DFT results

formula  symmetry  method  magnetization M [μB per atom]
CsSn2Br5  Ima2, orthorhombic  r2SCAN+rVV10  0.00
NaSbIF3  P-1, triclinic  r²SCAN  0.00
NbS2F2  P-1  r2SCAN+D4  0.00
LiCuHfSe2S  Cmcm, orthorhombic  r²SCAN  0.00